Calculated properties

Calculations on BeKSe3Y (Cmcm) with r2SCAN+rVV10 yield a volumetric mass density of 4.02 g/cc, an energy above the lowest-energy combination of other phases of 55 meV/atom and a cohesive energy (E_coh) of 4.51 eV per atom.
With r2SCAN+rVV10, we obtain for Cl2Hf2N (R-3m) a volumetric mass density of 8.49 g/cc, an energy above the lowest-energy combination of other phases of 65 meV/atom, a cohesive energy (E_coh) of 6.06 eV per atom and a DOS at E_F of 0.21 per eV per atom.
With DFT-r2SCAN, we obtain for AsSSc (P4/nmm) a volumetric mass density of 4.62 g/cc, an energy above the lowest-energy combination of other phases of 59 meV/atom, a cohesive energy (E_coh) of 4.80 eV per atom and a DOS at E_F of 0.08 per eV per atom.
Calculations on NaRhS2 (R-3m) with DFT-r2SCAN yield a volumetric mass density of 4.47 g/cc, an energy above the lowest-energy combination of other phases of 10 meV/atom and a cohesive energy (E_coh) of 4.04 eV per atom.
With r2SCAN+rVV10, we obtain for Hf2TaTe2 (I4/mmm) a volumetric mass density of 11.07 g/cc, an energy above the lowest-energy combination of other phases of 10 meV/atom, a cohesive energy (E_coh) of 5.99 eV per atom and a DOS at E_F of 0.38 per eV per atom.
Calculations on rock salt BiPr with r2SCAN+rVV10 yield a volumetric mass density of 8.36 g/cc, an energy above the lowest-energy combination of other phases of -240 meV/atom and a DOS at E_F of 0.12 per eV per atom.
Calculations on AlHo2Sn2 (P4/mbm) with DFT-r2SCAN yield a volumetric mass density of 7.98 g/cc and a DOS at E_F of 0.468 per eV per atom.
Calculations on S4ScTa (P2/m) with r2SCAN+rVV10 yield a volumetric mass density of 4.63 g/cc, an energy above the lowest-energy combination of other phases of 18 meV/atom and a cohesive energy (E_coh) of 5.67 eV per atom.